Computed values

| compound | space group | case | method | result |
|---|---|---|---|---|
| VTi<sub>3</sub>O<sub>6</sub> | R-3 | neutral vacant O site (Va<sub>O</sub>) | r2SCAN meta-GGA | change in total supercell magnetisation on introducing a vacancy 0.00 Bohr magnetons |
| AsSe<sub>2</sub> | C2/m | - | r2SCAN+rVV10 | volumetric mass density 4.79 g/cm³; energy relative to the most stable decomposition products 67 meV/atom; cohesive energy per atom 2.86 eV per atom |
| BaCa(CO3)2 | P321 | - | PBEsol, at the ground state's structure | estimated energy of the trivalent cerium 5d state below the bottom of the conduction band 1.00 eV |
| V<sub>2</sub>InFeO<sub>8</sub> | C2/m | - | r2SCAN+U | incompressibility 94 GPa |
| Pb<sub>4</sub>Ca<sub>3</sub>Se<sub>7</sub> | R3 | - | r2SCAN+rVV10 | ΔE<sub>f</sub> -1.37 eV per atom |
| K8FeW3O16 | P2/m | - | r2SCAN+U | mean atomic volume 17.9 Å3/atom |
| Bi<sub>2</sub>Ba<sub>4</sub>S<sub>7</sub> | R-3m | - | HSE06 with spin-orbit coupling | theoretical energy band gap 0.93 eV |
| ZnAu<sub>7</sub> | I4/mmm | (1 1 6) slab | r2SCAN meta-GGA | surface energy 0.92 J/m² |